First-principles data

r2SCAN+rVV10 run on polar orthorhombic (Pca21) ZrO2 with Si on 6.25% of the cation sites and uncompensated vacancies on 1.56% of the O sites, stress-free, one quasi-random Zr30Si2O63 cell finished: crystal density = 5.861 g/cm3, effective polar-mode frequency = 305 cm^-1
HSE06-D3(BJ)//r2SCAN+rVV10 run on amorphous SiO₂ surface with an OH density of 4.1 nm⁻², reaction WF6 → WF5* + F* at a full inhibitor layer of bis(dimethylamino)dimethylsilane (bound by SiMe2(NMe2)2 + H* → SiC4H12N* + C2H7N; 2.1 per nm²), less one molecule per cell,, in-plane cell area 1.45 nm² (remark: not checked against measurements; a product has no bond to the surface, and might desorb; one patch of a glass that a learned potential made; the reference layer relaxed to a lower form; the slab has a lower form) finished: final-state energy with products adsorbed, relative to reactants at infinite separation = -0.97 eV
r2SCAN-D4//ωB97X-D3(BJ) run on the gas-phase dissociative ionization e⁻ + Ni(C2H4) → Ni + C2H4⁺ + 2 e⁻ (remark: not checked against measurements; an electronic state is unsure) finished: thermochemical threshold at 0 K = 11.72 eV
transition-state theory on ωB97M-V//PBE0-D3(BJ) run on gas-phase reaction Zr(NEt2)4 + H2S → Zr(NEt2)3(SH) + HNEt2 (remark: not checked against measurements; the barrier from the reactants' complex may be much higher) finished: log10 k_eff (s⁻¹) per molecule at 100 Pa co-reactant pressure and 200 °C = 0.5, log10 k_eff (s⁻¹) per molecule at 100 Pa co-reactant pressure and 300 °C = 0.6, log10 k_eff (s⁻¹) per molecule at 100 Pa co-reactant pressure and 400 °C = 0.7
r2SCAN on r2SCAN+rVV10 geometries run on NH₂/NH-terminated β-Si₃N₄(0001) with 6.0 NH₂ nm⁻² and 6.0 NH nm⁻², B atom (in BCl2H5HfN3; bonded to 2 N and 2 Cl) of the adsorbed product of the step Hf-N-H* + BCl3 → Hf-N-BCl2* + HCl (earlier: HfCl4 binds at N-H and loses Cl as HCl, then NH3 replaces the grafted group's Cl with NH2, releasing HCl (three times)), adsorbate coverage of 0.67 per nm² (remark: the product may have lower forms) finished: ground-state Bader charge of B = 2.13 e, Bader charge of B with the core hole (hole charge included) = 1.00 e, adsorbate's uptake of Bader electrons in response to core ionisation (overstates the charge transfer) = 0.18
PBEsol run on perovskite-phase NaTaO₃, (001) film at +3% biaxial strain, space group Cc, pseudocubic axes a ≤ b (remark: not checked against measurements) finished: a-axis length = 4.007 Å, unit-cell dimension b = 4.007 Å, c-axis lattice constant = 3.854 Å, V/Z = 61.88 Å³, mean metal–anion–metal bridging angle between octahedra = 162.4 deg
LAK + Boltzmann transport with a constant relaxation time run on AuMg₃ (P6₃cm), r2SCAN lattice parameters and atomic positions (remark: the same calculation in r2SCAN missed its lab check on Hall coefficients for a constant mean free path; a component's sign depends on the scattering that is assumed; may not be converged) finished: ordinary Hall coefficient R_0 at 295 K in a weak field parallel to a (negative for electron-like carriers) = 1.74 ×10⁻¹⁰ m³/C, low-field ordinary Hall coeff. (295 K, B ∥ c, n-type negative) = 0.369 ×10⁻¹⁰ m³/C, ordinary Hall coefficient R_0 in the weak-field limit at 295 K, averaged over directions (negative for electron-like carriers) = 1.28 ×10⁻¹⁰ m³/C
LAK + Landauer transport run on Al substituting for Ni at the Σ7 (321)[-111] symmetric tilt grain boundary in CsCl-type NiAl, 3.26 solute atoms per nm² (remark: the same calculation in r2SCAN missed its lab check on pure metals' clean boundaries; the solute changed the boundary's structure; may not be converged) finished: change in specific resistance relative to the clean grain boundary = -0.010 fΩ m², resistance–area product (RA) = 0.780 fΩ m², mean electron reflectance = 44.9 %, area-normalized Landauer conductance = 0.5752 ×10¹⁵ S/m²
r2SCAN+rVV10 run on Na single atom + V_S(top) + V_S(bottom), same column, in free-standing 1H-WS₂ monolayer, relaxed adsorbed position, 79 atoms per periodic cell of the sheet finished: highest occupied level relative to vacuum on the atom side = -4.44 eV, LUMO energy relative to the vacuum level on the atom's side = -3.97 eV
PBE0-D3(BJ)/SMD//B3LYP-D4 run on aqueous cleavage of the Si-F bond of Si(OSiH3)(OH)2-F (a cluster model of fluorinated SiO2) by water, extra explicit H2O: 3, medium: pure water, path: associative, not the lowest found (remark: this method missed its lab check) finished: effective activation Gibbs energy at 25 °C (maximum rise above the lowest preceding minimum, reactants included) = 72.3 kJ mol⁻¹
RPBE//r2SCAN+rVV10 run on S-adsorbed Al(111) (θ = 14.5 S/nm², initially adsorbate-free surface), removal of one surface atom as Al(g), 0.83 nm² slab cell (remark: not checked against measurements; a rebuilt layer, which a real surface needn't reach; an upper bound) finished: energy cost of removal at the easiest site found, with any ligands abstracted from the surface = 3.29 eV
ωB97M-V/C-PCM//B3LYP-D4 run on aqueous cleavage of the Si-Ge bond of Si(OSiH3)3-GeH3 (a cluster model of SiGe under its native oxide) by water, in neat water with 3 additional explicit waters, associative route (remark: this method missed its lab check; in ωB97M-V/SMD it lies below a neighboring minimum, so is no barrier from that side) finished: ΔG(TS3, H transfer) vs. separated reactants at 25 °C = 48.4 kJ mol⁻¹
optB88-vdW//rev-vdW-DF2 run on splitting of SiH₂CH₃* into CH₃* + SiH₂* on the mixed nickel/silicon-terminated NiSi(111) surface (remark: not checked against measurements) finished: surface reaction energy ΔE, each adsorbate in its own cell = -0.40 eV
HSE06 run on P occupying a lattice site of Si with additional H near the interface between a film of SiO₂ and its Si(001) substrate, z = 3.7 Å into Si, with z = 0 at interface 1 (remark: one site in one model; its depth differs with its charge) finished: net spin magnetic moment in charge state +1 = 1 μ_B, Hirshfeld spin moment of the Si atom carrying the most spin, charge state +1 = 0.48 μ_B
HSE06 run on interstitial-type O defect near the boundary of non-crystalline Al₂O₃ on non-crystalline InGaZnO₄, 3.9 Å into the amorphous InGaZnO4 from interface 1, bonded to 1 Ga + 2 O at charge +2, bonded to 1 Ga + 2 In at charge -2 (remark: one site in one model; this method missed its lab check) finished: one third of the trace of the 17O hyperfine tensor A, atom with the most spin, charge state -1 = -47.7 MHz
r2SCAN+rVV10 run on organosilicate glass (SiCOH) with 25% of the bridging O atoms replaced by CH₂ (Si₃₂C₁₆O₄₈H₃₂ supercell), reaction Si-O + NH3 → Si-NH2 + H-O of one molecule with one Si-O bond, final state, one representative site with initial d(Si–O) = 1.62 Å and ∠Si–O–Si = 136°, attacked Si neighbors 4 O, leaving O neighbors 2 Si (remark: the glass is a bond-switching model) finished: distance between the attacked Si and the leaving O = 2.22 Å, distance between the attacked Si and the N of the molecule = 1.71 Å, distance d(N–H) between the molecule's N and the H being transferred = 3.29 Å, interatomic distance between the departing O and the migrating H = 0.98 Å
RPBE run on sigma-9 (114)[11̄0] symmetric tilt grain boundary in bcc Mo containing Sn, one impurity atom per 0.84 nm² (remark: only its sign in r2SCAN was checked against measurements) finished: Rice-Wang change in work of separation per solute atom, solute left in its as-cleaved position (negative if embrittling) = -1.19 eV
PBEsol run on W2N (I41/amd), randomly placed Cl atoms on N sites, 12.0 per 100 lattice sites, or 36% of the N sites (remark: the lattice partly rebuilt itself on relaxing; a cell changed shape, which a film might not allow; not fully relaxed) finished: crystal density = 15.4 g/cm3, relative volume difference from the pristine crystal with the same number of sites (uncertain by 0.5 percentage points or more) = 17.7 %
r2SCAN+rVV10 run on free-standing (110) slab of tetragonal (P42/nmc) Hf₀.₅Zr₀.₅O₂ with 8 cation layers, indexing cell: 3.6 × 3.6 × 5.2 Å, cation order: alternating Hf/Zr planes, adsorbates: none (remark: this method missed its lab check; it may have no barrier to the lower form; only metastable) finished: relative change in interlayer spacing from the bulk value for cation layers 1 and 2 (layer 1 at the surface, mean of the two faces) = 5.0 %, relative change in interlayer spacing from the bulk value for cation layers 2 and 3 (layer 1 at the surface, mean of the two faces) = 1.9 %, relative change in interlayer spacing from the bulk value for cation layers 3 and 4 (layer 1 at the surface, mean of the two faces) = 1.4 %, relative change in interlayer spacing from the bulk value for cation layers 4 and 5 (layer 1 at the surface, mean of the two faces) = 0.6 %
PBEsol ΔSCF on r2SCAN geometries run on sandwich of non-crystalline HfO₂ between TaN(001) slabs (oxygen content raised by 4.8 atoms per nm²), O atom (bonded to 3 Hf at 2.00 to 2.13 Å; 2.4 Å from the defect's centre; 4.1 Å into the amorphous HfO2 from the electrode's outer plane) at interstitial O (2.2 Å into the amorphous HfO2 from the electrode's outer plane) in a stack (remark: atoms' shifts narrowly missed their lab check; one small model of the interface; the stack has a lower, rebuilt form; the oxide's binding energies are probably too high) finished: O 1s XPS peak position in binding energy (E_F = 0, calibrated to one measured peak) = 531.24 eV
ωB97M-V/C-PCM//B3LYP-D4 run on hydrolytic cleavage in water of the silicon–bromine bond on a halogen-etched silicon surface modeled as a SiH(SiH₃)₂–Br cluster, in neat water with 3 additional explicit waters, associative route (remark: this method missed its lab check) finished: free energy of the pre-reaction complex with respect to the isolated reactants at 25 °C = 19.5 kJ mol⁻¹, relative Gibbs energy of the intermediate adduct (25 °C, separated reactants taken as zero) = 6.7 kJ mol⁻¹, relative Gibbs energy of TS2 (Si-Br cleavage and H transfer, 25 °C, separated reactants = 0) = 9.3 kJ mol⁻¹, G_rel of the product complex (25 °C, reference: infinitely separated reactants) = -1.4 kJ mol⁻¹
r2SCAN run on amorphous phase of InGaZnO₄ (3 K/ps quench), O atom (of those within 4 Å) whose 1s level changes most at interstitial H (charge -1) (remark: such values missed their lab check; a learned potential made the glass; most sites include a lasting rearrangement of the glass; most sites probably have a lower form) finished: unsigned ¹⁷O QCC (C_Q), avg. of 28 sites = 3.85 MHz, ¹⁷O NMR quadrupolar coupling magnitude abs(C_Q), lowest of 28 sites = 1.99 MHz, max abs(C_Q) of ¹⁷O over 28 sites = 5.96 MHz, SD (1σ) of abs(C_Q) for ¹⁷O over 28 sites = 1.11 MHz, mean absolute nuclear quadrupole coupling constant C_Q of oxygen-17 across the 3 sites bonded to 2 gallium and 1 zinc neighbours = 4.33 MHz, size of the quadrupole coupling C_Q of ¹⁷O (mean over the 5 sites where it's bonded to 2 In, 1 Ga and 1 Zn) = 3.40 MHz
PBE0-D3(BJ)/SMD//B3LYP-D4 with no outer waters run on formation of [Fe(C₂O₄)(H₂O)₄]⁺ from [Fe(H₂O)₆]³⁺ and C₂O₄²⁻ in aqueous solution with release of 2 H₂O, ligand, in any protonation state: oxalate (remark: the same calculation in ωB97M-V/SMD missed its lab check; the method's mean absolute error on like measurements is 8.8 log units) finished: log K for binding at 25 °C = 26.9
scalar-relativistic r2SCAN run on free pair of neutral potassium and cobalt atoms, lowest electronic state found, interaction energy divided by the bare nuclear Coulomb repulsion (remark: not checked against measurements; r2SCAN's free Co atom has a configuration that isn't the lowest in CCSD(T)) finished: screening function χ at an internuclear separation of 0.8 Å = 0.0178, screening function χ at an internuclear separation of 0.9 Å = 0.0120, screening function χ at an internuclear separation of 1 Å = 0.00832, screening function χ at an internuclear separation of 1.1 Å = 0.00577, screening function χ at an internuclear separation of 1.2 Å = 0.00394, screening function χ at an internuclear separation of 1.3 Å = 0.00265
r2SCAN+rVV10 run on bare (0001) face of ruthenium, reaction Ru(dmbd)(CO)3 → C9H9O3Ru* + H* (by C-H scission; Ru(dmbd)(CO)3 = tricarbonyl(2,3-dimethylbutadiene)ruthenium) at a full inhibitor layer of butanal (bound by butanal → C4H7O* + ½ H2; 3.8 per nm²), in-plane cell area 1.57 nm² (remark: an unconfirmed saddle; the inhibitors move aside, over an unknown barrier) finished: q_B(reacting Ru, TS) from Bader charge analysis = 0.07 e, q_B(reacting C, TS) from Bader charge analysis = -0.08 e, q_B(reacting H, TS) from Bader charge analysis = -0.20 e
r2SCAN-D4//ωB97X-D3(BJ) run on dissociation of AuF₂ into AuF and F in the gas phase (remark: not checked against measurements; includes a large, rough spin-orbit shift) finished: bond dissociation energy (BDE) at 0 K = 3.61 eV
optB88-vdW//rev-vdW-DF2 run on surface-bound OH on the mixed Co/Si-terminated (110) plane of CoSi₂, slab cell with a surface area of 1.21 nm² (remark: not checked against measurements; the surface itself rearranges; may be far too high, as forms that rebuild the surface were set aside) finished: adsorbate formation energy averaged over the layer, 14.0 nm⁻², with chemical potentials set by H₂O(g) and H₂(g) = -0.85 eV
ωB97M-V//ωB97X-D3(BJ) run on gaseous MoCp2(OMe)2, name: bis(cyclopentadienyl)dimethoxomolybdenum finished: multiplicity of the electronic ground state = 1
ωB97M-V//ωB97X-D3(BJ) run on gas-phase dissociation WF5(OEt)⁺ → WF4(OEt) + F⁺ (remark: not checked against measurements; the ion is at best metastable) finished: dissociation energy at 0 K = 11.49 eV
LDA run on germanium-doped tetragonal-phase HfO₂ (P42/nmc), doping level 18.8% of cation sites, 0 GPa, Hf₂₆Ge₆O₆₄ quasirandom supercell, single configuration (remark: not checked against measurements; the tetragonal cell is distorted, and is tetragonal only on average) finished: smallest pseudocubic lattice constant = 4.943 Å, intermediate axis length of the pseudocubic unit cell = 4.976 Å, long-axis lattice parameter of the pseudocubic cell = 5.170 Å
ωB97M-V//ωB97X-D3(BJ) run on gas-phase dissociation GeHMe → GeMe + H (remark: not checked against measurements) finished: bond dissociation energy (BDE) at 0 K = 2.88 eV
r2SCAN+rVV10//rev-vdW-DF2 run on reaction PH₃* → PH₂* + H* on Ru/Si-terminated CsCl-type RuSi(110) (remark: not checked against measurements) finished: surface reaction energy ΔE, each adsorbate in its own cell = -0.16 eV